[r2SCAN with HSE06 band edges] hexagonal GaN, point defect Cu_Ga, Δμ at the growth limit of lowest defect ΔHf: defect formation energy of the 0 charge state for EF at the valence band edge = 4.06 eV, defect formation energy of the -1 charge state for EF at the valence band edge = 5.58 eV, defect formation energy of the -2 charge state for EF at the valence band edge = 8.36 eV
[r2SCAN+rVV10] AgPuI4 in P2/m: monolayer thickness excluding van der Waals radii = 3.80 angstrom, bulk interlayer spacing = 6.98 angstrom, min. interlayer contact length = 4.16 angstrom
[DFT-r2SCAN] Heusler SnVFe2(110), SnVFe2 termination above SnVFe2: mean of the two principal surface stresses (tension positive) = 2.2 N/m
[DFT-r2SCAN] Al10Mn3 in P63/mmc, Se at infinite dilution (remark: it replaces Al): heat of solution ΔH_sol at the solubility limit = 2.32 eV, volume change = 6.3 Å³ per solute atom
[r2SCAN+rVV10 with HSE06 band edges] RbYS2 in R-3m, Zr on Y's site, in the growth that favours it most (remark: further charges may be stable): defect formation energy of the +1 charge state for EF at the valence band edge = -2.14 eV, defect formation energy of the 0 charge state for EF at the valence band edge = 0.37 eV, defect formation energy of the -1 charge state for EF at the valence band edge = 3.76 eV
[DFT-r2SCAN] RuTiO4(010) in Cmmm, O termination above TiRuO2: E_surf = 0.88 J m-2
[DFT-r2SCAN] Cr2AlSe4(100) in Fd-3m, Cr2Se4 termination above Al: vacuum work function = 4.99 eV
[r2SCAN+rVV10] CsBiGeS4 in P21/c, (001) surface, ending in Cs over S: perpendicular relaxation of the outermost cesium atoms away from the slab's central plane = -0.18 angstrom
[DFT-r2SCAN] rock-salt MgO, interstitial C diffusion, 4+ charge state (remark: this method missed its lab check): ΔEm for three-dimensional migration = 2.61 eV
[DFT-HSE06] baddeleyite-type HfO2, Ta_Hf-Lu_Hf pair: binding energy Eb for Fermi level at the host's own trapped hole's level (> 0 is attractive) = -0.03 eV, binding energy Eb for EF at midgap (> 0 is attractive) = 0.30 eV, binding energy Eb for EF at the CBM (> 0 is attractive) = -0.14 eV, binding energy Eb for neutral pair from neutral constituents (> 0 is attractive) = 4.37 eV
[r2SCAN+rVV10 with HSE06 band edges] BiIn2Se4 in P4/nnc, interstitial H, in the growth that favours it most: formation energy for EF in the middle of the band gap = 1.53 eV
[r2SCAN with HSE06 band edges] IrSbAs in P21/c, point defect V_Ir (remark: further charges may be stable): number of unpaired electrons (q = 0) = 1, number of unpaired electrons (q = -2) = 1
[r2SCAN+rVV10 with HSE06 band edges] Sr3GeO in Pnma, point defect N_Ge: zero-phonon line (ZPL) for electron capture at q = +1 = 0.37 eV, dFC (electron capture, initial charge state +1) = 0.34 eV, mean phonon energy ħω for electron capture at q = +1 = 26 meV, lower limit of the Huang-Rhys parameter for electron capture at q = +1 = 13.1, classical activation energy for non-radiative electron capture by a centre of charge +1 = 0.00 eV
[PBE0] α-quartz SiO2 in P3221, C on O's site next to interstitial Li (remark: C_O–Li_i(+1) is lower with its parts further apart): (+/0) charge transition level above the VBM = 3.60 eV
[DFT-HSE06] Hf2ON2 in I4/mmm, (101) surface, ending in N over Hf, from the bulk band edges: E_vac − E_CBM = 2.62 eV
[DFT-r2SCAN] L12 Ni3Fe(110), FeNi termination above 2 Ni and, on the other side, 2 Ni termination above FeNi: mean surface energy γ = 2.64 J m-2, directionally averaged mean tensile surface stress f = 1.6 N/m
[DFT-HSE06] CaF2 in Fm-3m, Sn migration by the vacancy mechanism, fluorite-type, on Ca's site, paired with a vacancy of Ca, charge 0: ΔEm for 3D migration = 1.68 eV, highest saddle-point energy for solute jumps = 1.31 eV
[r2SCAN+U] CrScSr3O6(11-20) in R-3c, 2 Sr termination above 2 O, from the bulk band edges: IP = 3.00 eV
[r2SCAN with HSE06 band edges] ferroelectric LiTaO3 in R3c, O vacancy, in the growth that favours it most (remark: further charges may be stable): defect formation energy of the +2 charge state for EF at the valence band edge = -6.24 eV, defect formation energy of the +1 charge state for EF at the valence band edge = -2.01 eV, defect formation energy of the 0 charge state for EF at the valence band edge = 2.54 eV
[DFT-HSE06] Cu2Cd0.9Zn0.1GeTe4 in I-42m, random substitutional alloy: computed E_gap with SO coupling = 0.50 eV, computed minimum vertical gap between the valence and conduction bands = 0.71 eV, computed bowing constant of the band gap = 0.10 eV
[DFT-r2SCAN] ZnNiCa2(001) in P21/m, Ca termination above Zn: mean of the two principal surface stresses (tension positive) = 1.1 N/m
[DFT-r2SCAN] MoRu3 in P-6m2, (10-10) surface, ending in 2 Ru over MoRu: vacuum work function = 4.67 eV
[r2SCAN+rVV10] Ge2TeSe(100) in Pmc21, half a layer of GeTe termination above GeSe: E_surf = 0.44 J m-2
[r2SCAN+rVV10 with HSE06 band edges] BaS2 in C2/c, point defect P_S: (+/0) charge transition level above the VBM = 0.46 eV, (+/0) charge transition level below the CBM = 2.25 eV, (0/-) charge transition level above the VBM = 1.54 eV, (0/-) charge transition level below the CBM = 1.17 eV
[r2SCAN with HSE06 band edges] c-In2O3, vanadium on the In site, 24d site (0.28, 0, 0.25), growth conditions most favorable to the defect (remark: further charges may be stable): formation energy for EF in the middle of the band gap = -1.55 eV
[DFT-r2SCAN] La2O2Se(01-11) in P-3m1, O termination above La: offset of occupied surface levels above the VB edge = 0.25 eV, mean of the two principal surface stresses (tension positive) = 1.0 N/m
[DFT-HSE06] Cd2SnGeP4 in I-4, (110) surface, ending in P over CdSn, from the bulk band edges: IP = 5.51 eV
[r2SCAN+rVV10] C20H26O16Zn2 in P-1, (100) surface, ending in Zn over O, from the bulk band edges: E_vac − E_CBM = 3.47 eV
[r2SCAN with HSE06 band edges] NaBS2 in R-3c, S on B's site: zero-phonon line (ZPL) for electron capture at q = 0 = 1.91 eV, dFC (electron capture, initial charge state 0) = 0.90 eV, mean phonon energy ħω for electron capture at q = 0 = 38 meV, lower limit of the Huang-Rhys parameter for electron capture at q = 0 = 23.4, classical activation energy for non-radiative electron capture by a centre of charge 0 = 0.29 eV, PL band maximum ħω_max for radiative capture of a CBM electron in charge state 0 = 1.02 eV
[DFT-r2SCAN] TaTi7C8(110) in Fm-3m, Ti4C4 termination above Ti3TaC4: vacuum work function = 3.92 eV
[DFT-r2SCAN] Y3Cu4Sn4 in Immm, (011) surface, ending in YCu over Sn: E_surf = 1.02 J m-2
[r2SCAN+rVV10 with HSE06 band edges] Sr2CaP2 in Ibam, Cr on Ca's site: 300 K emission peak width (FWHM) for capture of a VBM hole by the -1 charge state = 0.34 eV